{"formula": "Hg₃Zn₂SeTe₄", "sg": "Cm", "case": "neutral point defect Cuᵢ, 30 atoms per supercell, pure elements as reference", "xc": "DFT-r2SCAN", "formation energy [eV]": 1.4}
{"formula": "ordered WGe₀.₅Si₁.₅", "sg": "Pm", "case": "neutral point defect V_W (next to 1 Ge and 9 Si), 24 atoms per supercell, pure elements as reference", "xc": "DFT (LDA)", "remark": "doubtful: it includes the strain energy of another functional's geometry", "formation energy [eV]": 3.2}
{"formula": "ordered SnS₀.₅Se₁.₅", "sg": "P3m1", "case": "neutral point defect V_Se (site 2 of 3), 24 atoms per supercell, pure elements as reference", "xc": "PBE+D3(BJ)", "formation energy [eV]": 1.3}
{"formula": "NbSe₂", "sg": "P6₃/mmc", "case": "neutral point defect V_Se (site 2 of 2), 36-atom simulation cell, Nb-rich chemical potentials", "xc": "PBE+D3(BJ)", "formation energy [eV]": 1.5}
{"formula": "In₂Ga₂As₃P", "sg": "Fmm2", "case": "neutral point defect As_P, -1% biaxial strain in the (010) plane ({100} in the parent tetragonal cell), 32-atom supercell, referenced to the pure elements", "xc": "PET-OMat-S (machine-learned potential)", "formation energy [eV]": 0.2}
{"formula": "GeSb₂Te₄", "case": "neutral point defect V_Te (next to 3 Ge) in a sheet, 28 atoms per supercell, pure elements as reference", "xc": "PET-MAD-S 1.6 (machine-learned potential)", "formation energy [eV]": 1.5}
{"formula": "WTi₃O₈", "sg": "Cmmm", "case": "neutral point defect V_O (site 1 of 3), 24 atoms per supercell, pure elements as reference", "xc": "DFT-PBE", "formation energy [eV]": 5.0}
{"formula": "ZrSnS₂Te₂", "sg": "P3m1", "case": "neutral point defect Sn_Te (next to 3 Sn), 24 atoms per supercell, pure elements as reference", "xc": "PBE+D3(BJ)", "formation energy [eV]": 0.0}